First-principles data

| Compound | Symmetry | Case | Method | Result |
|---|---|---|---|---|
| Ni7Ge2Si(100) surface | I4/mmm | 3.6 Å thick film | r2SCAN | average nearest-neighbor distance ⟨dNN⟩ 2.273 Å; slab thickness between the outermost nuclei 1.930 Å; min. internuclear distance 2.260 Å |
| V2Pd5(100) surface | C2/c | 12.1 Å thick film | r2SCAN | average nearest-neighbor distance ⟨dNN⟩ 2.639 Å; slab thickness between the outermost nuclei 11.18 Å; min. internuclear distance 2.606 Å |
| Sr2CeIrO6 | P21/c | (010) surface, 5.8 Å film | PBEsol | average nearest-neighbor distance ⟨dNN⟩ 2.068 Å; slab thickness between the outermost nuclei 5.022 Å; min. internuclear distance 1.874 Å |
| GaAl4PAs4(100) surface | Imm2 | 6.0 Å thick film | HSE06 | average nearest-neighbor distance ⟨dNN⟩ 2.404 Å; slab thickness between the outermost nuclei 4.456 Å; min. internuclear distance 2.322 Å |
| YNi4Sb2(100) surface | P42/mnm | 7.4 Å thick film | r2SCAN | average nearest-neighbor distance ⟨dNN⟩ 2.426 Å; slab thickness between the outermost nuclei 7.542 Å; min. internuclear distance 2.326 Å |
| SrCuAs(11-20) surface | P-6m2 | 8.3 Å thick film | r2SCAN | average nearest-neighbor distance ⟨dNN⟩ 2.564 Å; slab thickness between the outermost nuclei 6.343 Å; min. internuclear distance 2.296 Å |
| Rh2NiGe(110) surface | Fm-3m | 8.3 Å thick film | r2SCAN | average nearest-neighbor distance ⟨dNN⟩ 2.518 Å; slab thickness between the outermost nuclei 6.505 Å; min. internuclear distance 2.471 Å |
| LaLuO3 | P63/mmc | (11-20) surface, 5.7 Å film | HSE06 | average nearest-neighbor distance ⟨dNN⟩ 2.170 Å; slab thickness between the outermost nuclei 3.750 Å; min. internuclear distance 2.048 Å |
| CaCuSb | P63/mmc | (11-20) surface, 8.8 Å film | r2SCAN | average nearest-neighbor distance ⟨dNN⟩ 2.689 Å; slab thickness between the outermost nuclei 6.912 Å; min. internuclear distance 2.481 Å |
| Hf3RhCo2Al3 | - | (10-10) slab, ≈12-Å-thick layer with the outermost Hf substituted by Ti, indices in the ordered crystal's lattice basis | PBEsol | average nearest-neighbor distance ⟨dNN⟩ 2.479 Å; thickness d from the bottommost to the topmost atom 10.15 Å; substituent–host NN distance in the slab 2.313 Å |
| Ta2S3 | - | (110) film, about 11 Å thick, with V for the outermost Ta | PBEsol | average nearest-neighbor distance ⟨dNN⟩ 2.353 Å; thickness d from the bottommost to the topmost atom 10.33 Å; substituent–host NN distance in the slab 2.149 Å |
| FeCo4(110) surface | I4/m | 13.2 Å thick film | r2SCAN | average nearest-neighbor distance ⟨dNN⟩ 2.395 Å; slab thickness between the outermost nuclei 12.25 Å; min. internuclear distance 2.327 Å |
| Hf5CN4(100) surface | C2/m | 18.5 Å thick film | r2SCAN | average nearest-neighbor distance ⟨dNN⟩ 2.200 Å; slab thickness between the outermost nuclei 17.32 Å; min. internuclear distance 2.018 Å |
| K2NaRhF6(110) surface | Fm-3m | 8.9 Å thick film | HSE06 | average nearest-neighbor distance ⟨dNN⟩ 2.143 Å; slab thickness between the outermost nuclei 8.486 Å; min. internuclear distance 1.937 Å |
| TaAu | - | (101) slab, ~12 Å thick ({111} of the parent cubic lattice), outermost Ta replaced by Zr | PBEsol | average nearest-neighbor distance ⟨dNN⟩ 2.841 Å; thickness d from the bottommost to the topmost atom 9.536 Å; substituent–host NN distance in the slab 2.876 Å |
| Rb2PbO3(110) surface | Pnma | 7.9 Å thick film | HSE06 | average nearest-neighbor distance ⟨dNN⟩ 2.279 Å; slab thickness between the outermost nuclei 8.052 Å; min. internuclear distance 2.004 Å |
| Zn3SSe2 | I-4m2 | (100) surface, 7.8 Å film | HSE06 | average nearest-neighbor distance ⟨dNN⟩ 2.357 Å; slab thickness between the outermost nuclei 6.344 Å; min. internuclear distance 2.291 Å |
| GeSc2Te4(100) surface | I-4m2 | 5.8 Å thick film | HSE06 | average nearest-neighbor distance ⟨dNN⟩ 2.770 Å; slab thickness between the outermost nuclei 3.753 Å; min. internuclear distance 2.735 Å |
| Ti3VC2N2(010) surface | C2/m | 7.5 Å thick film | r2SCAN | average nearest-neighbor distance ⟨dNN⟩ 1.999 Å; slab thickness between the outermost nuclei 6.097 Å; min. internuclear distance 1.907 Å |
| ScMnGe(001) surface | P4/nmm | 13.4 Å thick film | PBEsol | average nearest-neighbor distance ⟨dNN⟩ 2.565 Å; slab thickness between the outermost nuclei 10.94 Å; min. internuclear distance 2.479 Å |
| NbGeAs(100) surface | P4/nmm | 10.7 Å thick film | r2SCAN | average nearest-neighbor distance ⟨dNN⟩ 2.625 Å; slab thickness between the outermost nuclei 9.268 Å; min. internuclear distance 2.566 Å |
| FeCoPt2(010) surface | Cm | 5.4 Å thick film | PBEsol | average nearest-neighbor distance ⟨dNN⟩ 2.428 Å; slab thickness between the outermost nuclei 3.843 Å; min. internuclear distance 2.373 Å |
| PtIn5 | P21/m | (100) surface, 4.2 Å film | r2SCAN | average nearest-neighbor distance ⟨dNN⟩ 2.733 Å; slab thickness between the outermost nuclei 2.786 Å; min. internuclear distance 2.666 Å |
| FrK2NbO4(100) surface | I-42m | 16.2 Å thick film | HSE06 | average nearest-neighbor distance ⟨dNN⟩ 2.197 Å; slab thickness between the outermost nuclei 14.80 Å; min. internuclear distance 1.827 Å |